First-principles data

| compound | space group | case | functional | result |
|---|---|---|---|---|
| La2Ir3CuZn4 | P-4m2 | on the lattice of La2Ir3CuAl4 | DFT (PBEsol) | density of states within about 0.2 eV of the Fermi level 0.404 states/eV per atom |
| SnNiRu2 | P4/mmm, no. 123 | - | HSE06 hybrid DFT | density of states within about 0.2 eV of the Fermi level 0.495 states/eV per atom; mean Fermi velocity 3.865 10⁵ m/s |
| Cu2HgSnS2Te2 | C2 | - | OFR2 | density of states within about 0.2 eV of the Fermi level 0.049 states/eV per atom |
| AuW | Pm-3m, no. 221 | - | r2SCAN meta-GGA | density of states within about 0.2 eV of the Fermi level 1.188 states/eV per atom; mean Fermi velocity 3.828 10⁵ m/s |